DFT results

formula	space group	system	theory	remark	isotropic component of the ¹⁷⁷Hf hyperfine tensor [MHz]	dipolar ¹⁷⁷Hf hyperfine coupling constant T (A∥ = a_iso + 2T) [MHz]
polar orthorhombic hafnium(IV) oxide	Pca2_1	La–F complex (La_Hf–F_O), charge -1, spin 1/2, on the O site with 3 Hf at a mean 2.10 Å, about C1 symmetry, nucleus: Hf with 7 O at 2.05 to 2.25 Å, 3.14 Å from the atom with the most spin	DD-PBE0 on HSE06 geometries	hardly checked against measurements for such a metal; this charge is never the stable one; the electron may be partly the host's own; the orbital term is left out, and may be large; the isotropic part lacks core polarization	1.84	8.67